Calculated properties

transition-state theory on ωB97M-V//r²SCAN+rVV10 predicts that the reaction O-[C3H9Si]* + Ni(dmap)2 → O-Ni(dmap)* + [C3H9Si]dmap (Ni(dmap)2 = bis(1-dimethylamino-2-propoxo)nickel) at a full inhibitor layer of (dimethylamino)trimethylsilane (bound by SiMe3(NMe2) + H* → SiC3H9* + C2H7N; 2.8 per nm²) on amorphous SiO$_2$ with 4.1 OH per 100 Å² of surface (supercell area 1.45 nm², p$_{gas}$ = 10 Pa) (remark: not checked against measurements; a higher saddle may lie on the way; crowded by its periodic images; one patch of a glass that a learned potential made; the slab has a lower form; with estimated vibrations) has an Arrhenius activation energy for reaction from the adsorbed state (250 °C) of 2.22 eV and a base-10 logarithm of the unimolecular rate constant from the adsorbed state in s⁻¹ at 250 °C of -11.6.

transition-state theory on rev-vdW-DF2//r²SCAN+rVV10 gives the reaction C5H7N2* + H2 → IMe + H* at a full inhibitor layer of 1,3-dimethylimidazol-2-ylidene (bound by IMe → C5H7N2* + ½ H2; 3.4 per nm²) on Cu(111) (clean surface) (supercell area 1.48 nm², p$_{gas}$ = 10 Pa) (remark: r2SCAN+rVV10 missed its lab check on layers' densities and losses; a higher saddle may lie on the way) an Arrhenius activation energy for reaction from the adsorbed state (250 °C) of 0.85 eV, a base-10 logarithm of the unimolecular rate constant from the adsorbed state in s⁻¹ at 250 °C of 2.2, a log10 of the reverse rate constant in s⁻¹ at 250 °C of -0.5 and a log10 of the reactive sticking coefficient at 250 °C of -10.3.

transition-state theory on rev-vdW-DF2//r²SCAN+rVV10 gives the reaction O-H* + ZnEt2 → O-ZnEt* + C2H6 (ZnEt2 = diethylzinc) at a full inhibitor layer of aniline (bound by aniline + OH* → C6H6N* + H2O; 4.2 per nm²) on amorphous HfO$_2$ with 6.7 OH per 100 Å² of surface (supercell area 1.19 nm², p$_{gas}$ = 10 Pa) (remark: not checked against measurements; one patch of a glass that a learned potential made; with estimated vibrations) an Arrhenius activation energy for reaction from the adsorbed state (250 °C) of 1.29 eV, a base-10 logarithm of the unimolecular rate constant from the adsorbed state in s⁻¹ at 250 °C of -1.3, a log10 of the reverse rate constant in s⁻¹ at 250 °C of -4.5 and a log10 of the reactive sticking coefficient at 250 °C of -14.9.

transition-state theory on optB88-vdW//r²SCAN+rVV10 gives the reaction AlEt3 → AlEt2* + Et* (AlEt3 = triethylaluminium) at a full inhibitor layer of aniline (bound by aniline → C6H6N* + ½ H2; 2.7 per nm²), less one molecule per cell, on bare W(110) (1.48 nm² cell, gas at 10 Pa) (remark: not checked against measurements; with estimated vibrations) an Arrhenius activation energy for reaction from the adsorbed state (250 °C) of 0.38 eV, a base-10 logarithm of the unimolecular rate constant from the adsorbed state in s⁻¹ at 250 °C of 9.4, a log10 of the reverse rate constant in s⁻¹ at 250 °C of 7.5 and a log10(r$_{fwd}$ / s⁻¹) per site at 250 °C, reverse reaction neglected of 4.3.